Zr4Rh4AsP3 [P-43m] by HSE (remark: doubtful: it includes the strain energy of another functional's geometry) => excess enthalpy over a mechanical mixture of F-43m ZrRhAs and F-43m ZrRhP 3.838 meV atom⁻¹